DFT results

crystal  space group  system  method  result
Cs1 Ga1 O6 Re2  P4/mmm  +2.25% [100]/[001] shear strain  GGA-PBEsol  mean distance to the nearest neighbour 1.985 Å; shortest distance from O to its first shell of neighbours 1.869 Å; longest distance from O to its first shell of neighbours 2.104 Å
P2 Sb1 W2  P63/mmc  in the unit cell of Cr2SbP2  rev-vdW-DF2  density of states within about 0.2 eV of the Fermi level 0.482 states/eV per atom